DFT results

According to mTASK, the (100) surface of Au2CuSn3 (C2/m) (19.5 Å film) has a near-Fermi-level density of states (DOS, window half-width ≈ 0.2 eV) of 0.323 states/eV per atom. At the DFT (r2SCAN) level, a neutral Al-on-Si antisite in Ca4Al3Si (Pmm2) (32-atom cell, from the pure elements) shows a defect formation energy of 0.9 eV. According to RS-DDH, a Sr-for-La substitution in orthorhombic GaLaO₃ (1 in every 8 substituted) (remark: doubtful: the run may have ended in a false, metastable or unconverged electronic or spin state) has a calculated E_LUMO − E_HOMO of 0.000 eV and a largest on-site spin moment of 0.075 μB. According to DFT (r2SCAN), F substituting for O (next to 2 Pt) in Ca2PtO4 (Pbam) (1 in 16) has a substitution energy E_sub of -0.7 eV. At the DFT (r2SCAN) level, PdCu2 (I4/mmm) shows a near-Fermi-level density of states (DOS, window half-width ≈ 0.2 eV) of 0.263 states/eV per atom and an average band velocity magnitude at EF of 8.932 10⁵ m/s. At the hybrid DFT (HSE06) level, monoclinic SnFe₅ (C2/m) (remark: doubtful: it includes the strain energy of another functional's geometry) shows a formation enthalpy of 0.0 eV per atom. According to v2-sregTM, a sheet of β-CuI (P-3m1) (number of layers: 3) has an electron effective mass of 0.29 m₀. At the DFT-PBEsol level, monoclinic SnGe₂S₃ (P2₁/m) shows a formation enthalpy of -0.3 eV per atom. At the DFT (r2SCAN) level, Sr4HfTi3O11 (Pm) shows a formation enthalpy of -3.4 eV per atom. According to DFT (r2SCAN), Cl substituting for S in IrGaS (Pmn21) (1 in 8) has a unit-cell parameter a of 2.951 angstrom, a lattice parameter b of 5.454 angstrom, a c of 6.157 angstrom, a mean dopant–neighbour distance over the 4 closest atoms of 2.539 angstrom and a relative change in volume per atom of 1.332 %. At the DFT (LDA) level, Sb substituting for Sn (site 1 of 2) in Mg3Sn2ZnO6 (Pm) (1 in 4) shows a calculated max. energy gap near EF of 0.764 eV and a calculated E_LUMO − E_HOMO of 0.000 eV. According to hybrid DFT (HSE06), a (100) film of CoLaPO (around 10 angstroms thick, outermost lanthanum swapped out for yttrium) has a vacuum work function of 4.3 eV. At the DFT-PBEsol level, the (111) surface of cubic Ga₆FeY₂ (Fm-3m) (thickness t = 19.8 Å) shows a near-Fermi-level density of states (DOS, window half-width ≈ 0.2 eV) of 0.512 states/eV per atom, a spin polarization around the Fermi energy of -32.91 % and a largest on-site spin moment of 1.899 μB. At the SevenNet-l3i5 (machine-learned potential) level, orthorhombic Sn₂GaFe₅ (Cmmm) (remark: doubtful: it relaxed to a cell whose proportions differ from the given one's by over 8%) shows an excess enthalpy over a mechanical mixture of Cmmm Fe₅Ga₃ and Cmmm Fe₅Sn₃ of 1.735 meV per atom. According to DFT (r2SCAN), the (100) surface of orthorhombic Zn₃Hg₂Se₅ (Imm2) (thickness t = 4.1 Å) has an ionization potential (IP) of 5.8 eV. At the rVV10 level, a Zn-for-Fe substitution (site 2 of 2) in triclinic HFeO₂ (P1) (1 in every 16 substituted) (remark: doubtful: the cell isn't fully relaxed) shows a calculated max. energy gap near EF of 0.272 eV and a calculated E_LUMO − E_HOMO of 0.272 eV. At the BEEF-vdW level, a neutral vacancy on the Ge sublattice in hexagonal Ta₅BGe₃ (P6₃/mcm) (simulation box of 36 atoms) shows a near-Fermi-level density of states (DOS, window half-width ≈ 0.4 eV) of 0.423 states/eV per atom. At the DFT-PBEsol level, monoclinic GaAl₃Lu₄C₄ (Cm) shows a formation enthalpy of -0.5 eV per atom. At the DFT (r2SCAN) level, the (11-20) surface of Y2NiZnO6 (R-3) (10.9 Å film) shows an ionization potential (IP) of 6.6 eV. According to hybrid DFT (HSE06), rhombohedral Zn₆MgSe₇ (R3m) has a calculated max. energy gap near EF of 2.501 eV and a calculated E_LUMO − E_HOMO of 2.501 eV. At the OFR2 level, tetragonal NaK₂SbO₄ (I-4) shows a calculated direct gap Eg,dir of 2.881 eV. According to r2SCAN+D3(BJ), the (100) surface of LiBaGaP2 (C2/m) (10.8 Å film) has an ionization potential (IP) of 3.3 eV. According to DFT-PBEsol, a Sn-for-Ti substitution in a sheet of Ti₃ZrSe₈ (1 in every 9 substituted) has a calculated E_LUMO − E_HOMO of 0.000 eV. At the DFT-PBEsol level, the (101) surface of tetragonal Sr₆Sb₃O₂ (I4/mmm) (thickness t = 9.7 Å) shows a vacuum work function of 3.1 eV.